With SevenNet-l3i5+D3(BJ) (machine-learned potential), we obtain for CLiNaO₃ [P6₃/mmc] (remark: doubtful: the cell and its end members may not have kept one structure) a mixing energy relative to Na₂CO₃ and Li₂CO₃ in the P63/mmc structure of 80.52 meV per atom.